| Compound | Symmetry | System | Functional | Remark | Result |
|---|---|---|---|---|---|
| BaSi7P10 | P1 | - | diffusion Monte Carlo on cohesion (with LDA's fixed nodes, against r2SCAN) | - | diffusion Monte Carlo correction to the cohesive energy -0.03 eV atom⁻¹ |
| PbTi3O7 | P21/m | - | r2SCAN+rVV10 | - | formation enthalpy -3.03 eV atom⁻¹ |
| In2CuLiS4 | I-4 | - | DFT-r2SCAN | - | crystallographic density D_x 4.06 g cm⁻³; decomposition energy (negative if stable) 4 meV per atom; cohesive energy 3.64 eV atom⁻¹ |
| CaLi2I4 | C2/m | - | DFT-HSE06 | - | calculated bandgap 5.01 eV |
| CuCaSF | P4/nmm | - | AFQMC on cohesion (with the RPA's size correction) | - | auxiliary-field QMC cohesive energy E_coh 4.57 eV atom⁻¹; relative correlation contribution to the cohesive energy 34 % |
| Ca4SeS3 | Pm-3m | - | DFT-HSE06 | - | calculated min. direct gap 3.29 eV |
| Al4Fe3Mn2 | I4/mmm | - | DFT-r2SCAN | - | volume 13.0 A^3/atom |
| MgLiPO4 | Cmcm | - | DFT-r2SCAN | - | shear modulus μ 74.9 GPa; Young's modulus of elasticity 185 GPa |
| CuTm3Si3 | C2/m | - | DFT-r2SCAN | 4f moments left out | net magnetic moment μ 0.00 μB per atom |
| CrNaRb2F6 | Fm-3m | - | r2SCAN+U | - | shear modulus μ 29 GPa; Young's modulus of elasticity 73 GPa |
| orthorhombic BaGe2 | - | - | DFT-r2SCAN | - | formation enthalpy -0.63 eV atom⁻¹ |
| Ni5Fe7 | Cmmm | (041) facet | DFT-r2SCAN | - | surface energy per unit area 2.45 J/m² |